crystal, space group, case, lab value, method, remark, surface energy [J/m2]
FeB-type TiSi, Pnma, "(100) surface, 12.9 Å film", -, GGA-PBE, doubtful: it includes the strain energy of another functional's geometry, 2.4
ScZn2Te3H, "P-6m2, no. 187", "(11-20) slab, t_film = 9.7 Å", -, AM05, doubtful: it includes the strain energy of another functional's geometry, 0.4
CoPd3Ni2, "C2/m, no. 12", "(100) slab, t_film = 19.2 Å", -, LDA, -, 1.9
clinoenstatite-type magnesium metagermanate, -, "(001) slab, t_film = 7.6 Å", -, GGA-PBE, doubtful: it includes the strain energy of another functional's geometry, 1.2
ZrSe2, Pca21, "(100) surface, 10.0 Å film", -, SevenNet-l3i5 (machine-learned potential), -, 0.7
α-elemental tantalum, -, "(110) slab, t_film = 13.9 Å", Ta (Im-3m): mean surface energy 2.5 J/m² (solid at melting point), GGA-PBEsol, -, 2.6
CoAg2Cu, "Ama2, no. 40", "(100) slab, t_film = 8.6 Å", -, GGA-PBEsol, -, 1.3
PbMgO2, "P4/nmm, no. 129", "(100) slab, t_film = 6.4 Å", -, PBE+D3, -, 1.0